Simulation summary

At the optB88-vdW//rev-vdW-DF2 level, the elementary step H* + Ti(CH3CH(CH2)CH3)Br3* → CH3CH(CH3)CH3* + TiBr3* on Al3Ti(110) (Al termination) (remark: this method puts whole depositions too far uphill; the program warned about an electronic state) shows a reaction energy relative to isolated adsorbed species, without coadsorbate interactions of -0.45 eV.
According to HSE06 ΔSCF on r2SCAN+rVV10 geometries, an N atom (in C6H18N3Ti; bonded to 2 C and Ti; one of 3 alike) of the adsorbed product of the step O-H* + Ti(NMe2)4 → O-Ti(NMe2)3* + HNMe2 on hydroxylated anatase TiO2 (001) facet with 4.7 singly coordinated OH groups per nm² (0.78 nm⁻² coverage) (remark: its lab check passed, but had no case like this; the real surface's full reconstruction is left out; the product may have lower forms) has a N 1s BE (vs. E_vac of the adsorbate-free surface, one-point calibration to experiment) of 403.12 eV.